Crystal  Case  Functional  Remark  Result
Ir3Si(101) (I4/mcm) grown on NbRh3(111) (Pm-3m)  -  r2SCAN+rVV10  -  interfacial work of separation 5.55 J/m2; smallest cross-interface atomic separation 2.54 Å; contact potential difference Φ(Ir3Si) − Φ(NbRh3) 0.05 eV
a-Si0.9Nb0.1O2.05 gate dielectric on 4H-SiC  -  r²SCAN  a learned potential made the glass  ρ (insulator) 2.377 g cm⁻³; optical dielectric constant of the insulator 2.250
AuZn(110) (Pm-3m) grown on WS2(0001) (P63/mmc)  -  r2SCAN+rVV10  -  smallest cross-interface atomic separation 2.84 Å; interface dipole (ID) 0.48 eV
AlGaN2(000-1)–NiAs2 interface  -  r²SCAN  -  interfacial energy 2.04 J/m2
AlAs(110)–Pd3Sn interface  -  r2SCAN with HSE06 band edges  this method failed its lab check  electron injection barrier 1.03 eV; hole injection barrier 0.96 eV
PdCoO2(01-12) (R-3m) grown on SiSe2(010) (Ibam)  -  r2SCAN+rVV10  -  smallest cross-interface atomic separation 2.50 Å; interface dipole (ID) 0.84 eV
Ge(001)–TaRu interface  -  r²SCAN  -  interfacial energy 0.73 J/m2
ZnSnSb2(110) (I-42d) grown on AlSb(110) (F-43m)  -  r2SCAN+rVV10  -  interfacial work of separation 1.40 J/m2; min. cross-interface atomic distance 2.61 Å; interfacial dipole step Δ_dip 0.03 eV
AlAs(110) (F-43m) grown on InP(110) (F-43m)  -  r2SCAN+rVV10  -  interfacial work of separation 1.85 J/m2; min. cross-interface atomic distance 2.37 Å; interfacial dipole step Δ_dip 0.09 eV
MoO2(100) (P42/mnm) on top of MgTa2O6(101) (P42/mnm)  -  r2SCAN+rVV10 with HSE06 band edges  this method failed a lab check: a barrier's change between two metals on one substrate  electron injection barrier 1.67 eV; hole injection barrier 2.77 eV
WN(10-12) (P-6m2) grown on SiB3(100) (Imma)  -  r2SCAN+rVV10  -  smallest cross-interface atomic separation 2.09 Å; interface dipole (ID) -0.54 eV
MgPd(110) (Pm-3m) grown on LaZn(110) (Pm-3m)  -  r2SCAN+rVV10  -  interfacial work of separation 2.04 J/m2; smallest cross-interface atomic separation 2.59 Å; contact potential difference Φ(MgPd) − Φ(LaZn) 1.07 eV
HoMg(110) (Pm-3m) on top of LaAlO3(11-20) (R-3c)  -  r2SCAN+rVV10 with HSE06 band edges  this method failed a lab check: a barrier's change between two metals on one substrate; 4f levels left out  electron injection barrier 0.65 eV; hole injection barrier 4.59 eV
As-doped PdSi(001)/Si(111) interface (As on Si site)  incorporated dose: 1.3x10^14 at/cm2  HSE06  an idealized interface; the same calculation in r2SCAN failed its lab check  electron Schottky barrier height shift, doped minus undoped 0.05 eV
largely disordered CaRu on amorphous ZrO2 with 7 O/nm² between them  -  r²SCAN  a learned potential made the glass; this method failed its lab check  effective work function (EWF) 3.436 eV
ZnGa2S4(100) (I-4) grown on WO3(001) (P4/nmm)  -  r2SCAN+rVV10  -  interfacial work of separation 0.14 J/m2; smallest cross-interface atomic separation 1.60 Å; interface dipole (ID) -1.44 eV
AlGaN2(0001)–HfGe interface  -  r2SCAN with HSE06 band edges  this method failed its lab check  electron injection barrier 1.81 eV; hole injection barrier 2.38 eV
ScZn12 on Si(110)  -  r2SCAN with HSE06 band edges  this method failed its lab check  electron injection barrier 0.44 eV; hole injection barrier 0.68 eV
GaN(0001)–ErH2 interface  -  r2SCAN with HSE06 band edges  this method failed its lab check; 4f levels left out  electron injection barrier 0.83 eV; hole injection barrier 2.32 eV
Hf(0001) on top of Pd2Si(11−21)  -  r2SCAN+rVV10  this method failed its lab check  interfacial work of separation 4.05 J/m2; adhesion work (no more than twice the surface energy of the metal) 4.05 J/m2; contact angle θ 30 °
P-4m2 AlGaAs2(100) [zincblende (110)] on Fm-3m HoN(100)  -  r2SCAN+rVV10  -  interfacial work of separation 0.91 J/m2; smallest cross-interface atomic separation 1.93 Å; interface dipole (ID) 2.07 eV
Ni(111) on Ti-ended Ti3AlC2(0001) (312 MAX structure)  -  r2SCAN+rVV10  this method failed its lab check  interfacial work of separation 5.33 J/m2; adhesion work (no more than twice the surface energy of the metal) 4.94 J/m2; contact angle θ 0 °
P63/mmc MoS2(0001) on Pmc21 AlInN2(010) [wurtzite (10-10)]  -  r2SCAN+rVV10  -  interfacial work of separation 0.70 J/m2; smallest cross-interface atomic separation 2.78 Å; interface dipole (ID) -0.15 eV
La10Si8O3(10-10) (P6/mmm) grown on SiO2(10-10) (P3221)  -  r2SCAN+rVV10  -  smallest cross-interface atomic separation 2.24 Å
InP(110) (F-43m)/CuAlTe2(110) (I-42d) heterointerface  -  r2SCAN+rVV10 with dielectric-dependent hybrid r2SCAN band edges  this method missed its lab check  CBM of InP relative to CuAlTe2 -1.19 eV
Ti2AlN(0001) (P63/mmc) on top of Cu3TaS4(110) (P-43m)  -  r2SCAN+rVV10 with HSE06 band edges  this method failed a lab check: a barrier's change between two metals on one substrate  electron injection barrier 0.79 eV; hole injection barrier 2.06 eV
interface of In0.125Al0.6875Ga0.1875N with Al0.8125Ga0.1875N grown on GaN(0001)  -  HSE06+SOC  -  CBM of Al0.8125Ga0.1875N relative to In0.125Al0.6875Ga0.1875N 0.693 eV; calculated bandgap of Al0.8125Ga0.1875N 4.669 eV
4H-SiC(000-1)–ZrAg interface  -  r²SCAN  -  interfacial energy 1.65 J/m2
PtSeTe/HfSSe van der Waals heterostructure  -  r2SCAN+rVV10 with HSE06 band edges  unreliable, as it has next to no gap  CBM of PtSeTe relative to HfSSe 0.964 eV
InAs(110) (F-43m)/As2Se3(010) (P21/c) heterointerface  -  r2SCAN+rVV10 with HSE06 band edges  -  VBM of InAs relative to As2Se3 0.86 eV; CBM of InAs relative to As2Se3 -0.81 eV
Nb(110) on top of CaF2(110)  -  r2SCAN+rVV10  -  film–substrate separation 2.46 Å
Ti(0001) (P63/mmc) grown on VN(100) (Fm-3m)  -  r2SCAN+rVV10  -  interfacial work of separation 4.20 J/m2; smallest cross-interface atomic separation 1.98 Å; contact potential difference Φ(Ti) − Φ(VN) 0.94 eV